* CaPdIn [Pnma, #62]: DFT-r2SCAN DOS(EF) 0.44 per eV per atom